Simulation summary

InGaZnO$_{4}$ in a low-density amorphous state at 5.53 g/cm³, O atom (bonded to 1 In, 1 Ga and 1 Zn; to 1 In, 1 Ga and 2 Zn without the defect; 1.64 Å from the defect) at interstitial H (charge +1; as a hydroxyl; nearest metals Ga at 2.5 Å, In at 2.7 Å, In at 2.7 Å, In at 2.8 Å and Zn at 3.1 Å) by DFT-r2SCAN (remark: not checked against measurements; a learned potential made the glass; without the cell's charged background, about 0.2 eV higher per unit of positive charge; with the core hole its sign may differ) -> initial-state O 1s binding-energy shift (relative to its element's mean in the defect-free film) 0.42 eV, initial-state O 1s binding-energy shift (relative to the same atom without the defect) 0.23 eV